| Crystal | Space group | Case | Functional | Remark | Result |
|---|---|---|---|---|---|
| orthorhombic Mg$_2$O$_3$V | Immm | - | vdW-DF-C09 | - | magnetic moment 0.0 μB/atom |
| orthorhombic MgO$_3$V | Cmcm | (010) plane strained biaxially by -3%, remaining dimensions unchanged | LDA+U | - | magnetic moment 0.2 μB/atom |
| tetragonal CO$_2$ | P4$_2$/mnm | P41212 starting geometry | HSE06+D3 | doubtful: two programs disagree under rVV10 | lattice constant a 4.344 Å |
| TaNbPd4 | Cmmm | - | BEEF-vdW | doubtful: it includes the strain energy of another functional's geometry | formation energy -0.3 eV/atom |
| tetragonal Mg$_2$MnZr$_2$ | I4/mmm | -3% axial strain in the [110] direction | PBEsol | - | density of states within about 0.2 eV of the Fermi level 0.769 states/eV per atom; energy relative to the unstrained cell 1.207 meV/atom; uniaxial stress, positive in tension -0.617 GPa |
| cubic K$_2$O$_6$PoTi | Fm-3m | - | PBEsol | without LO-TO splitting | highest zone-center phonon 753 cm-1 |
| monoclinic AuBiO$_2$ | C2/m | - | LDA | - | electron effective mass 0.31 m_e |
| cubic Ca$_3$CoO | Pm-3m | parallel spin configuration | HSE06 | - | calculated band gap 0.0 eV |
| rhombohedral Ca$_2$Cu$_9$Sr | R-3m | - | EV93 | - | density of states within about 0.4 eV of the Fermi level 0.451 states/eV per atom |
| tetragonal Ba$_2$MoO$_5$ | I4mm | - | GW (G0W0 from HSE06) | - | calculated band gap 5.4 eV |
| monoclinic C$_5$H$_5$I$_3$GaN | P2$_1$/c | - | r2SCAN+D3(BJ) | - | volume 19 Å³/atom |
| tetragonal NNbRu | P4/nmm | - | BEEF-vdW | - | elastic constant C33 388.8 GPa; elastic constant C44 128.1 GPa; Poisson's ratio (Hill average) 0.274; longitudinal speed of sound in a polycrystal 6.999 km/s; transverse speed of sound in a polycrystal 3.908 km/s; elastic Debye temperature 562.6 K |
| rhombohedral BiGaNi$_2$O$_6$ | R3 | - | vdW-DF-cx+U | doubtful: the run may have ended in a false, metastable or unconverged electronic or spin state | largest spin moment on one atom 1.771 μB |
| MgScIr4 | F-43m | -0.5% uniaxial strain along [111] | PET-OMat-S (machine-learned potential) | - | energy relative to the unstrained cell 0.373 meV/atom; uniaxial stress, positive in tension -1.436 GPa |
| CsCdZn3As3 | Pmm2 | - | WC | - | calculated band gap 0.0 eV |
| tetragonal Al$_2$SSn | I-42d | - | PBEsol | - | elastic Debye temperature 306.6 K |
| Fe5Ir | Cmmm | - | PBEsol+DMFT | - | largest lasting moment of a d shell in the paramagnet 2.072 μB; largest instantaneous moment of a d shell 2.494 μB |
| tetragonal HgS$_4$SnZn$_2$ | I-42m | biaxially strained by -3% in the (001) plane | r2SCAN | - | hole mass (harmonic mean over directions) 1.321 m_e; energy relative to the unstrained cell 7.206 meV/atom; mean in-plane stress, positive in tension -1.665 GPa |
| tetragonal AgFRaS | P4/nmm | -1.5% axial strain in the [001] direction | r2SCAN | - | volume 22 Å³/atom |
| tetragonal Bi$_2$OSr$_5$Te | P4/mmm | - | DSH | - | calculated smallest direct gap 1.429 eV |
| hexagonal ORa | P6$_3$mc | - | HSEsol | - | transverse speed of sound in a polycrystal 0.857 km/s; elastic Debye temperature 95.91 K |
| β-P$_2$W | - | - | OFR2 | - | density of states within about 0.2 eV of the Fermi level 0.176 states/eV per atom |
| TiMoCN | R3m | on the lattice of TiZrCN | LDA | - | density of states within about 0.2 eV of the Fermi level 0.429 states/eV per atom; mean Fermi velocity 4.630 10⁵ m/s |
| monoclinic Mg$_2$Pd$_3$Pt$_9$Sc$_2$ | Cm | Cm chemical order, 33% hetero-pairs | optB88-vdW | doubtful: it includes the strain energy of another functional's geometry | energy relative to the I4/mmm order 3.998 meV/atom |